Q: What does PBEsol, fully quasi-harmonic give for SmTm in Fd-3m, #227?
A: The mean linear thermal expansion coefficient at 300 K (full QHA, PBEsol) is 11.1 ppm/°C.

Q: What does PBEsol give for YRu2B2 in Fddd, #70?
A: The mean linear thermal expansion coefficient at 300 K (full QHA, PBEsol) is 5.0 ppm/°C and the degree of compensation of positive thermal expansion by NTE modes at T = 300 K, calculated with PBEsol is 4 %.

Task: estimate the PBEsol, fully quasi-harmonic result for RbErO2 in R-3m, #166.
Answer: mean linear thermal expansion coefficient at 300 K (full QHA, PBEsol) 14.1 ppm/°C

Q: What does PBEsol, fully quasi-harmonic give for VAl3B4 in R-3m, #166?
A: The mean linear thermal expansion coefficient at 300 K (full QHA, PBEsol) is 12.5 ppm/°C.

Task: estimate the PBEsol result for YRu2Si2 in I4/mmm, #139.
Answer: mean linear thermal expansion coefficient at 300 K (full QHA, PBEsol) 7.0 ppm/°C, degree of compensation of positive thermal expansion by NTE modes at T = 300 K, calculated with PBEsol 0.0 % and PBEsol magnitude of the mean linear thermal expansivity at T = 300 K 6.8 ppm/°C

Q: What does PBEsol give for Tc3As7 in Im-3m, #229?
A: The mean linear thermal expansion coefficient at 300 K (full QHA, PBEsol) is 7.4 ppm/°C, the degree of compensation of positive thermal expansion by NTE modes at T = 300 K, calculated with PBEsol is 0.0 % and the PBEsol-calculated average linear TEC mismatch with a 8 × 10⁻⁶ K⁻¹ target in the range 300–1000 K is 0.3 ppm/°C.

Q: What does PBEsol give for Zr5ZnSb3 in P6_3/mcm, #193?
A: The mean linear thermal expansion coefficient at 300 K (full QHA, PBEsol) is 9.3 ppm/°C and the degree of compensation of positive thermal expansion by NTE modes at T = 300 K, calculated with PBEsol is 0.0 %.

Task: estimate the PBEsol, fully quasi-harmonic result for SrPmAlO4 in I4mm, #107.
Answer: mean linear thermal expansion coefficient at 300 K (full QHA, PBEsol) 12.7 ppm/°C

Task: estimate the PBEsol result for EuRu4P12 in Im-3, #204.
Answer: mean linear thermal expansion coefficient at 300 K (full QHA, PBEsol) 6.7 ppm/°C and degree of compensation of positive thermal expansion by NTE modes at T = 300 K, calculated with PBEsol 0.0 %

Task: estimate the PBEsol result for Fe4ZnB4 in Pmmn, #59.
Answer: mean linear thermal expansion coefficient at 300 K (full QHA, PBEsol) 10.2 ppm/°C and absolute ratio of negative- to positive-Grüneisen mode contributions to thermal expansion at 300 K (PBEsol) 0.0 %

Task: estimate the PBEsol, fully quasi-harmonic result for MgHfN2 in R-3m, #166.
Answer: mean linear thermal expansion coefficient at 300 K (full QHA, PBEsol) 9.4 ppm/°C

Task: estimate the PBEsol result for La4As3 in I-43d, #220.
Answer: mean linear thermal expansion coefficient at 300 K (full QHA, PBEsol) 11.9 ppm/°C, degree of compensation of positive thermal expansion by NTE modes at T = 300 K, calculated with PBEsol 0.0 % and PBEsol-calculated average linear TEC mismatch with a 8 × 10⁻⁶ K⁻¹ target in the range 300–1000 K 3.8 ppm/°C

Q: What does PBEsol give for RuRh3As12 in R-3, #148?
A: The mean linear thermal expansion coefficient at 300 K (full QHA, PBEsol) is 7.1 ppm/°C and the degree of compensation of positive thermal expansion by NTE modes at T = 300 K, calculated with PBEsol is 1 %.

Q: What does PBEsol, fully quasi-harmonic give for L12 HfAl3?
A: The mean linear thermal expansion coefficient at 300 K (full QHA, PBEsol) is 12.3 ppm/°C.

Q: What does PBEsol, fully quasi-harmonic give for ThAl3 in P63/mmc?
A: The mean linear thermal expansion coefficient at 300 K (full QHA, PBEsol) is 10.3 ppm/°C.

Q: What does PBEsol give for Cu2Al2Si3P7 in C2, #5?
A: The mean linear thermal expansion coefficient at 300 K (full QHA, PBEsol) is 4.0 ppm/°C and the degree of compensation of positive thermal expansion by NTE modes at T = 300 K, calculated with PBEsol is 28 %.

Task: estimate the PBEsol result for Zr5Pb3Ge in P63/mcm.
Answer: mean linear thermal expansion coefficient at 300 K (full QHA, PBEsol) 10.3 ppm/°C and degree of compensation of positive thermal expansion by NTE modes at T = 300 K, calculated with PBEsol 0.0 %

Q: What does PBEsol give for Zr5Sn3B in P6_3/mcm, #193?
A: The mean linear thermal expansion coefficient at 300 K (full QHA, PBEsol) is 8.1 ppm/°C, the degree of compensation of positive thermal expansion by NTE modes at T = 300 K, calculated with PBEsol is 0.0 % and the PBEsol-calculated average linear TEC mismatch with a 8 × 10⁻⁶ K⁻¹ target in the range 300–1000 K is 0.2 ppm/°C.

Task: estimate the PBEsol result for ScTcB2 in Pnma.
Answer: mean linear thermal expansion coefficient at 300 K (full QHA, PBEsol) 6.0 ppm/°C and degree of compensation of positive thermal expansion by NTE modes at T = 300 K, calculated with PBEsol 0.0 %

Q: What does PBEsol give for TiAl3-type NbGa3?
A: The mean linear thermal expansion coefficient at 300 K (full QHA, PBEsol) is 12.0 ppm/°C, the degree of compensation of positive thermal expansion by NTE modes at T = 300 K, calculated with PBEsol is 0.0 % and the squared average CLTE at 300 K multiplied by the bulk modulus at 0 K (DFT-PBEsol) is 17.1 J/(m³ K²).

Q: What does PBEsol give for B2 NiGa in Pm-3m, #221?
A: The mean linear thermal expansion coefficient at 300 K (full QHA, PBEsol) is 20.0 ppm/°C, the degree of compensation of positive thermal expansion by NTE modes at T = 300 K, calculated with PBEsol is 0.0 % and the squared average CLTE at 300 K multiplied by the bulk modulus at 0 K (DFT-PBEsol) is 52.3 J/(m³ K²).
In experiments on it, the linear thermal expansion coefficient is 15.7 10⁻⁶/K (293 K, provisional recommended values).

Task: estimate the PBEsol result for LaCu6P2 in P4/mmm, #123.
Answer: mean linear thermal expansion coefficient at 300 K (full QHA, PBEsol) 16.1 ppm/°C, degree of compensation of positive thermal expansion by NTE modes at T = 300 K, calculated with PBEsol 1 % and squared average CLTE at 300 K multiplied by the bulk modulus at 0 K (DFT-PBEsol) 25.0 J/(m³ K²)

Q: What does PBEsol give for Zr6N in R-3?
A: The mean linear thermal expansion coefficient at 300 K (full QHA, PBEsol) is 6.5 ppm/°C and the degree of compensation of positive thermal expansion by NTE modes at T = 300 K, calculated with PBEsol is 0.0 %.

Task: estimate the PBEsol, fully quasi-harmonic result for Zr6CoSn2 in P-62m.
Answer: mean linear thermal expansion coefficient at 300 K (full QHA, PBEsol) 8.9 ppm/°C